At the DFT-r2SCAN level, In2GaAl2Sb5 (space group I-4m2) shows a mean electron mass of 0.06 electron masses. At the DFT-r2SCAN level, BaSr2O3 (space group Immm) (remark: doubtful) shows a mean electron mass of 0.52 electron masses. At the r2SCAN+D3(BJ)-ATM level, MgCuP (space group P63mc) shows a mean electron mass of 0.34 electron masses. At the HISS level, WZ AlAs shows a mean electron mass of 0.29 electron masses. As measured, AlAs (zincblende, F-43m) has an electron mass of 0.35 m_e (X minimum). At the DFT-r2SCAN level, Al4PAsSb2 (space group Cm) shows a mean electron mass of 0.34 electron masses. According to r2SCAN+D3(BJ), TiPtO4 (space group I41md) has a mean electron mass of 0.96 electron masses. According to r2SCAN+D3(BJ), ordered Si0.25Ge0.75S2 (space group I-42m) has a mean electron mass of 0.34 electron masses. According to DFT-PBEsol, Na3GaI4 (space group I4/mmm) has a mean electron mass of 0.28 electron masses. According to DFT-r2SCAN, Cd4HgS2TeSe2 (space group Cm) has a mean electron mass of 0.08 electron masses. At the SCAN level, Zn2SiO4 (space group I-42m) shows a mean electron mass of 0.36 electron masses. According to mBJ, Mg4Zn4Te3Se5 (space group P1) has a mean electron mass of 0.23 electron masses. According to DFT (LDA), a 2D form of SiBiTe3 (space group R-3) (2 ML) has a mean electron mass of 0.11 electron masses.